Q: What does HSE06 give for WV2MoO10 (P-4) (-1% uniaxial strain along [100])?
A: The calculated band gap Eg is 2.6 eV.

Q: What does GW (G0W0@LDA) give for rhombohedral CsGeCl3 (R3m) (+0.75% uniaxial strain along [1-100])?
A: The calculated band gap Eg is 3.7 eV.